DFT results

* Ga3Al2P2Sb3 (space group R3m, #160), fixed Ga3Al2As2Sb3 cell: GGA-PBEsol frequency of the lowest Γ-point optical mode (negative values denote imaginary frequencies) 35.95 1/cm
* HgZn3S2Se2 (space group Pmm2): GGA-PBEsol frequency of the lowest Γ-point optical mode (negative values denote imaginary frequencies) 29.13 1/cm
* Na3Ba3AsSb2 (space group P-62m, #189): rVV10 frequency of the lowest Γ-point optical mode (negative values denote imaginary frequencies) 66.83 1/cm
* Sn3CSi2 (space group Imm2, #44): HSE frequency of the lowest Γ-point optical mode (negative values denote imaginary frequencies) 35.51 1/cm
* Ti2In (space group Cmcm), -0.75% biaxial strain in the (001) plane: PET-OMat-S (machine-learned potential) frequency of the lowest Γ-point optical mode (negative values denote imaginary frequencies) 21.01 1/cm
* TiPtAu (space group P4/nmm): r²SCAN frequency of the lowest Γ-point optical mode (negative values denote imaginary frequencies) 62.99 1/cm
* ScNbAl4 intermetallic (space group F-43m, #216): r²SCAN frequency of the lowest Γ-point optical mode (negative values denote imaginary frequencies) 149.3 1/cm
* Al4C2SSe (space group I-4, #82): PET-OMAD-S (machine-learned potential) frequency of the lowest Γ-point optical mode (negative values denote imaginary frequencies) 157.2 1/cm
* copper niobium oxide (CuNbO3) (space group C2/m, #12), (001) biaxial strain, ε∥ = +2.4%, ε⊥ = 0: r²SCAN frequency of the lowest Γ-point optical mode (negative values denote imaginary frequencies) 37.91 1/cm
* K2CaH3F (space group Immm, #71), under biaxial strain of +1% in the (001) plane: HSE frequency of the lowest Γ-point optical mode (negative values denote imaginary frequencies) 58.14 1/cm
* zirconium tin oxide (Zr6Sn2O) (space group Fm-3m, #225): GGA-PBEsol frequency of the lowest Γ-point optical mode (negative values denote imaginary frequencies) 43.43 1/cm
* tetragonal VIr: AM05 frequency of the lowest Γ-point optical mode (negative values denote imaginary frequencies) 184.0 1/cm
* lithium cadmium gallium sulfide (LiCd2GaS4) (space group I-42m, #121), under biaxial strain of +3% in the (001) plane: PET-OMat-S (machine-learned potential) frequency of the lowest Γ-point optical mode (negative values denote imaginary frequencies) 63.65 1/cm
* silver zinc gallium selenide (AgZn2GaSe4) (space group I-42m, #121), under uniaxial strain of -1.2% in the [110] direction: PET-OMat-S+D3(BJ) (machine-learned potential) frequency of the lowest Γ-point optical mode (negative values denote imaginary frequencies) 34.64 1/cm
* AgRhO2 (space group P63/mmc): GGA-PBEsol frequency of the lowest Γ-point optical mode (negative values denote imaginary frequencies) 33.20 1/cm, orientation-averaged phonon thermal conductivity at room temperature 56.87 W/m-K, lattice thermal conductivity κ⊥ (normal to c) at room temperature 68.41 W/m-K, c-axis phonon thermal conductivity κph at room temperature 33.77 W/m-K, isotopically pure lattice thermal conductivity κ_pure at room temperature, averaged over x, y and z 57.49 W/m-K
* In3Al2P2As3 (space group R3m, #160), (0001) biaxial strain, ε∥ = +1%, ε⊥ = 0: GGA-PBEsol frequency of the lowest Γ-point optical mode (negative values denote imaginary frequencies) 35.60 1/cm
* MgRhPdZn intermetallic (space group F-43m, #216): PET-MAD-S 1.6 (machine-learned potential) frequency of the lowest Γ-point optical mode (negative values denote imaginary frequencies) 153.9 1/cm
* SrRh3Ga2 intermetallic (space group P6/mmm, #191): r²SCAN frequency of the lowest Γ-point optical mode (negative values denote imaginary frequencies) 57.38 1/cm
* MoNi3Zn2 intermetallic (space group P4/mmm, #123): HSE frequency of the lowest Γ-point optical mode (negative values denote imaginary frequencies) 104.3 1/cm
* lithium magnesium bromide (Li2MgBr4) (space group Cmmm, #65), strained +0.75% in shear between [100] and [001]: r²SCAN frequency of the lowest Γ-point optical mode (negative values denote imaginary frequencies) 67.35 1/cm
* L12 TaRh3 (space group Pm-3m), -3.6% uniaxial strain along [110]: PET-OMAD-S (machine-learned potential) frequency of the lowest Γ-point optical mode (negative values denote imaginary frequencies) 132.8 1/cm
* cobalt platinum fluoride (CoPtF6) (space group R-3, #148): GGA-PBEsol frequency of the lowest Γ-point optical mode (negative values denote imaginary frequencies) 133.8 1/cm
* gold zinc tin telluride (Au2ZnSnTe4) (space group I-42m, #121): r²SCAN frequency of the lowest Γ-point optical mode (negative values denote imaginary frequencies) 16.72 1/cm
* La2Ir2Ni intermetallic (space group Immm, #71), under biaxial strain of +4.5% in the (001) plane: r²SCAN frequency of the lowest Γ-point optical mode (negative values denote imaginary frequencies) 54.86 1/cm